Calculated properties

[r²SCAN+rVV10//rev-vdW-DF2] elementary reaction MoF6(ads) + SiI3(ads) → MoF5(ads) + SiFI3(ads) on Mo/Si-terminated tetr-MoSi2(110) (remark: this method puts whole depositions too far uphill): reaction energy (each species adsorbed separately) = -1.88 eV
[rev-vdW-DF2//r²SCAN+rVV10] AlN(000-1) covered with H, reaction GaCl3(g) + H* → GaCl2* + HCl(g) (exchange with a surface group; the molecule's Cl atom bonds to the surface group's H atom, and the rest of the molecule stays on the surface) at a surface N atom, top layer 75% H-covered, surface cell of 1.00 nm² (remark: not checked against measurements): reaction energy (from the separated reactants to the separated products) = -0.26 eV
[optB88-vdW//rev-vdW-DF2] elementary step CHCCHCHCHCCH* + O* → CHCCHCHCHCC* + OH* on Rh(100) (remark: not checked against measurements): reaction energy (each species adsorbed separately) = 0.24 eV
[rev-vdW-DF2] the reaction Al(C2H5)(dmap)* → Al(C2H5)* + dmap* on Al-terminated Ni2Al3(10-11), dmap: 1-dimethylamino-2-propoxide (remark: this method puts whole depositions too far uphill): reaction energy (each species adsorbed separately) = -0.17 eV
[rev-vdW-DF2//r²SCAN+rVV10] (0001) face of 4H-SiC with one hydrogen atom bonded to every surface silicon atom, etch step (*C)SiH3 + *Si-H → *C-*Si + SiH4(g), where the two that stay were already bonded before the step (SiH4 leaving, with a neighbour's H; once the site has reacted with 2 H2), simulation cell of 0.98 nm² (remark: r2SCAN+rVV10 missed its lab check on desorption; may include the relief of strain in an etched pit; on the hexagonally stacked one of this polytype's two terraces): reaction energy (to the separated products) = 1.11 eV
[ωB97M-V//r²SCAN+rVV10] otherwise clean AlAs(110) surface, reaction C2H5* + H* → C2H6(g) (recombinative desorption) at two top atoms that face each other across a trough (Al-C2H5 and As-H), A = 1.36 nm² per surface cell (remark: not checked against measurements): reaction energy (to the separated products) = -0.38 eV, reaction energy (to the adsorbed products, before desorption) = -0.74 eV, desorption energy of the gaseous product = 0.35 eV
[r²SCAN+rVV10//rev-vdW-DF2] reaction Co(tmeda)Cl2* → CoCl2* + tmeda* on Co/Si-terminated CoSi2(110), tmeda: tetramethylethylenediamine (remark: this method puts whole depositions too far uphill): reaction energy (each species adsorbed separately) = -0.38 eV
[rev-vdW-DF2//r²SCAN+rVV10] H-covered Si(001)-2×1 with rebonded SB steps, reaction H* + H* → H2(g) (recombinative desorption) at the two atoms of the upper terrace's last dimer (Si-H and Ge-H), 4.73 nm² cell (remark: not checked against measurements): reaction energy (to the separated products) = 1.48 eV, reaction energy (to the adsorbed products, before desorption) = 1.42 eV, desorption energy of the gaseous product = 0.06 eV
[RPBE//r²SCAN+rVV10] α-cristobalite SiO2(101) with 4.9 single silanols per nm², reaction O-Sb(NMe2)2* + H2O → O-Sb(NMe2)(OH)* + HNMe2 (co-reactant's ligand exchange; following O-H* + Sb(NMe2)3 → O-Sb(NMe2)2* + HNMe2; the grafted Sb is bonded to one O of the surface), 1.63 nm² cell (remark: not checked against measurements; other bonds change too): reaction energy (from the separated reactants to the separated products) = -0.67 eV, reaction energy (from the separated reactants to the adsorbed products, before desorption) = -0.04 eV, desorption energy of the gaseous product = -0.63 eV
[RPBE//rev-vdW-DF2] the reaction TiI4* + SiCl3* → TiI3* + SiCl3I* on Si/Ti-terminated Ti5Si3(0001) (remark: this method puts whole depositions too far uphill; the program warned about an electronic state): reaction energy (each species adsorbed separately) = -0.06 eV
[r²SCAN+rVV10//rev-vdW-DF2] the reaction OCHC(C)CHO* → CHC(C)CHO* + O* on Ir(100) (remark: not checked against measurements): reaction energy (each species adsorbed separately) = 0.64 eV
[RPBE//r²SCAN+rVV10] bare cubic TaN(100), distorted, reaction Hf(NMe2)3* → Hf(NMe2)2* + NMe2* (further dissociation; following Hf(NMe2)4 → Hf(NMe2)3* + NMe2*; the grafted Hf is bonded to one N of the surface), 1.54 nm² cell (remark: not checked against measurements; its electronic state is in doubt; the ideal slab's distortion is peculiar to this cell): reaction energy = 0.78 eV, reaction energy (to the product, at the best site found) = 0.31 eV
[optB88-vdW//rev-vdW-DF2] reaction Ni(tmeda)Cl* → Ni(tmeda)* + Cl* on Ni(111), tmeda: tetramethylethylenediamine (remark: this method puts whole depositions too far uphill): reaction energy (each species adsorbed separately) = -0.12 eV
[rev-vdW-DF2] the reaction N(CH3)3* → CH3N(CH2)CH3* + H* on Al-terminated NiAl(100) (remark: not checked against measurements): reaction energy (each species adsorbed separately) = -0.71 eV
[RPBE//rev-vdW-DF2] Zr(CH3)* → Zr(CH2)* + H* on D0₂₃-ZrAl3(110), Al-terminated (remark: this method puts whole depositions too far uphill): reaction energy (each species adsorbed separately) = 0.48 eV
[PBE0-D3(BJ) on r²SCAN+rVV10 geometries] a-SiO2 with OH:Si = 1:6 (Si36O75H6 cell), reaction Si-OH + HBr → Si-Br + H2O of one molecule with one Si-OH bond, at a representative 1.61 Å Si–O bond, with the attacked Si coordinated by 4 O, and the leaving O by 1 H and 1 Si at 121° to that bond (remark: the same calculation in r2SCAN+rVV10 missed its lab check on reaction energies; the glass is a bond-switching model; includes a lasting rearrangement of the glass): reaction energy (from the free gas and the empty glass, with the by-product removed to the gas, negative if favourable) = 0.58 eV
[RPBE//rev-vdW-DF2] decomposition of surface-bound HCHO to surface-bound HCO and H on Mo(110) with 10.7 coadsorbed F atoms per nm², in-plane cell area 1.12 nm² (remark: not checked against measurements; the layer rearranges into a higher form than its reference, and a lower one may exist; the layer has a lower arrangement that the search missed): reaction energy (each species adsorbed separately) = -0.45 eV
[r²SCAN+rVV10//rev-vdW-DF2] conversion of adsorbed HCOOH to adsorbed CHOH plus adsorbed oxygen on Ru(0001) covered beforehand by 0.6 p-cymene per nm², 1.59 nm² cell, cymene: p-cymene (remark: not checked against measurements; an adsorbed state may be short-lived): reaction energy (each species adsorbed separately) = -0.72 eV
[r²SCAN+rVV10//rev-vdW-DF2] reaction SiH2I2* → SiHI2* + H* on Si-terminated TaSi2(10-12) precovered with 3.9 N(CH3)2 per nm², in-plane cell area 1.53 nm² (remark: not checked against measurements; an adsorbed state may be short-lived; it may split as it lands; the surface itself rearranges; the layer rearranges into a higher form than its reference, and a lower one may exist): reaction energy (each species adsorbed separately) = -0.09 eV
[RPBE//rev-vdW-DF2] reaction Al(CH3CH(CH2)CH3)2(Cp)* → Al(CH3CH(CH2)CH3)2* + (Cp)* on Al/Cu-terminated η2-CuAl(001) (axes b < c < a) (remark: this method puts whole depositions too far uphill; an adsorbate's ring lies on the surface, and has nearly left its metal): reaction energy (each species adsorbed separately) = -0.67 eV
[optB88-vdW//rev-vdW-DF2] surface reaction SiBr2Cl2(a) → SiBrCl2(a) + Br(a) on the Si termination of HfSi(210) (unit cell axes b < c < a) (remark: not checked against measurements): reaction energy (each species adsorbed separately) = -2.34 eV
[HSE06-D3(BJ)//r²SCAN+rVV10] hydroxylated wurtzite ZnO(0001) (5.6 nm⁻² bridging OH), etch step *Zn + *OH + HF(g) + HF(g) → *Zn-F + HF(g) + H2O(g) (HF turning OH into H2O, with a second HF as the proton's relay), simulation cell of 1.08 nm² (remark: not checked against measurements; the polar slab has an unscreened field; the product is barely a minimum): reaction energy (from the separated reactants to the adsorbed products, before desorption) = -2.42 eV, desorption energy of both gaseous products = 2.00 eV
[HSE06-D3(BJ)//r²SCAN+rVV10] clean Cu2O(111), etch step SOCl2(g) → Cl (on 1 Cu) + SOCl (on 3 Cu), with the surface's Cu-Cu and Cu-Cu formed, and Cu-Cu, Cu-Cu, Cu-Cu and Cu-Cu parted (SOCl2 breaking its S-Cl bond), simulation cell of 1.24 nm² (remark: not checked against measurements; its electronic state is in doubt; the surface is metastable, as it has a lower form): reaction energy (from the separated reactants to the product) = -1.88 eV
[RPBE//r²SCAN+rVV10] (0001) surface of rhenium carrying 3.8 Br per nm² on the terrace, etch step *ReBr3 + *Br → ReBr4(g) (the Re is an adatom, and takes Br from the terrace), surface area of 1.05 nm² per cell (remark: not checked against measurements; other bonds change too): reaction energy (to the adsorbed products, before desorption) = 0.27 eV
[RPBE//rev-vdW-DF2] reaction SiCH3* + H* → CH4* + Si* on Si/Ti-terminated C54-TiSi2(131) (axes a < b < c) (remark: not checked against measurements): reaction energy (each species adsorbed separately) = -0.25 eV
[rev-vdW-DF2 on r²SCAN+rVV10 geometries] a-HfSiO4, reaction Si-O + NH3 → Si-NH2 + H-O of one molecule with one Si-O bond, one typical scissile bond of 1.59 Å, first coordination shell of the attacked Si: 4 O, of the leaving O: 1 Si and 1 Hf subtending 157° (remark: the same calculation in r2SCAN+rVV10 missed its lab check on reaction energies; a learned potential made the glass; other bonds change too; the search is unsure in glasses with a metal; the attacked bond doesn't fully break): reaction energy (from the free gas and the empty glass, negative if favourable) = 0.48 eV
[rev-vdW-DF2] the reaction SiH3Cl* → SiH3* + Cl* on Co/Si-terminated CoSi(100) precovered with 3.4 CO per nm², 1.17 nm² cell (remark: not checked against measurements; it may split as it lands): reaction energy (each species adsorbed separately) = -0.14 eV
[rev-vdW-DF2] elementary step CH2CHCH2* + O* → CH2CCH2* + OH* on Pt(111) (remark: not checked against measurements): reaction energy (each species adsorbed separately) = 0.23 eV
[rev-vdW-DF2 on r²SCAN+rVV10 geometries] a-ZnSnO3, reaction Sn-O + H2 → Sn-H + H-O of one molecule with one Sn-O bond, minimum from a search over such bonds (remark: the same calculation in r2SCAN+rVV10 missed its lab check on reaction energies; a learned potential made the glass; the search is unsure in glasses with a metal; reducing the cations instead may be far more favourable; the attacked bond doesn't fully break): reaction energy (from the free gas and the empty glass, negative if favourable) = 0.14 eV
[r²SCAN+rVV10//rev-vdW-DF2] step in which surface-bound Al(N(CH3)2)2 and RuCl2(CO)3 react to leave Al(N(CH3)2)2Cl and RuCl(CO)3 bound to the (110) face of RuAl terminated by aluminum and ruthenium (remark: this method puts whole depositions too far uphill; the slab's lower magnetic state isn't used): reaction energy (each species adsorbed separately) = -1.32 eV
[PBE0-D3(BJ) on r²SCAN+rVV10 geometries] methyl-terminated OSG (SiCOH) with Me/Si = 1.0 (Si22C22O33H66 cell), reaction Si-O + H2S → Si-SH + H-O of one molecule with one Si-O bond, a single typical 1.63 Å bond between the attacked Si (bound to 3 O, 1 C) and the leaving O (bound to 2 Si, bond angle 133°) (remark: the same calculation in r2SCAN+rVV10 missed its lab check on reaction energies; the glass is a bond-switching model): reaction energy (from the free gas and the empty glass, negative if favourable) = 0.75 eV
[HSE06-D3(BJ)//r²SCAN+rVV10] fluorine-terminated silicon (110) with one Si-F bond per top-layer atom, etch step (*Si)(*SiF)2SiF + Cl2(g) → (*Si)(*SiF)SiClF + *SiClF (Cl2 breaking the Si-Si chain bond), simulation cell of 1.25 nm² (remark: not checked against measurements; other bonds change too): reaction energy (from the separated reactants to the product, at the best site found) = -2.04 eV